Calculated properties

r2SCAN+rVV10 gives rock salt AlN with Lu on 41.7% of the cation sites (stress-free, one quasi-random Al28Lu20N48 cell) (remark: not checked against measurements) a lattice constant a of 4.405 Å.